Computed values

## monoclinic HfO2 (P21/c), complex formed by a N substitutional on O and a N substitutional on O, charge +2, spin 1, on the O site with 3 Hf at a mean 2.08 Å and the O site with 3 Hf at a mean 2.08 Å, about C1 symmetry
PBEsol on HSE06 geometries results
net spin on all the Hf atoms: 0.24 electrons
net spin on all the N atoms: 1.50 electrons
net spin on all the O atoms: 0.26 electrons